At the r2SCAN+rVV10 on rev-vdW-DF2 geometries level, an ordered monolayer of the thiol C12H26S (R-SH → RS* + ½ H2, R = dodecyl) on (100) face of bare copper (3.94 × 10¹⁴ molecules/cm², 1 per cell) (remark: this kind of calculation missed its lab check; without the metal adatoms that real thiolates bind; such changes were mostly too negative) shows a work function change upon coating of -1.54 eV.
At the optB88-vdW on rev-vdW-DF2 geometries level, an ordered monolayer of the phosphonic acid C12H27O3P (R-PO(OH)2 → RPO3* + H2, R = dodecyl) on (110) face of bare tungsten (4.72 × 10¹⁴ molecules/cm², 1 per cell) (remark: this kind of calculation missed its lab check; such changes were mostly too negative; noisy by about 0.05 eV) shows a work function change upon coating of -1.67 eV.
According to optB88-vdW on rev-vdW-DF2 geometries, an ordered monolayer of the carboxylic acid C3H6O2 (R-COOH → RCOO* + H*, R = ethyl, H* on a surface anion) on clean (0001) facet of α-phase Al2O3 (5.11 × 10¹⁴ molecules/cm², 1 per cell) (remark: this kind of calculation missed its lab check; such changes were mostly too negative) has a work function change upon coating (vacuum level shift, no band bending) of -0.60 eV.